Computed values

- monoclinic Zr₃TiMoC₅ [Cm, monoclinic], neutral carbon vacancy (site 3 of 5), 30-atom cell: TASK near-Fermi-level density of states (DOS, window half-width ≈ 0.4 eV) 0.240 states/eV per atom
- monoclinic RbAuI₄O₁₂ [C2, monoclinic], tin atom occupying an iodine lattice site (site 1 of 2), 1 in 8: DFT-LDA (remark: doubtful: it includes the strain energy of another functional's geometry) substitution energy E_sub -1.7 eV
- orthorhombic MgZn₆Ga₂ [Immm, orthorhombic]: r2SCAN meta-GGA calculated bandgap 0.0 eV
- cubic Ti₂MoAu (1 1 0) surface [Fm3̄m, cubic], 6.7 Å film: optB88-vdW WF 4.7 eV
- tetragonal Lu₂MoO₆ (1 0 1) surface [I4̄2m, tetragonal], 15.4 Å film: HISS calculated lowest direct band-gap energy E_dir 5.307 eV
- monoclinic In₈Te₃Se₂S₃ [Cm, monoclinic], neutral selenium vacancy (site 1 of 2), 48-atom cell: DFT (PBEsol) near-Fermi-level density of states (DOS, window half-width ≈ 0.4 eV) 0.344 states/eV per atom
- trigonal Ti₅NbC₂N₄ [P3m1, trigonal], neutral titanium vacancy (site 5 of 5), 48-atom cell: r2SCAN meta-GGA near-Fermi-level density of states (DOS, window half-width ≈ 0.4 eV) 0.303 states/eV per atom
- Pt9Ag5Au [Cm]: SOGGA calculated bandgap 0.0 eV